Computed values

Mg3LuSc2N3O3 (C2/m) | hybrid DFT (HSE06) | computed smallest direct gap 1.943 eV | harmonic mean of the directional hole effective masses 0.335 m0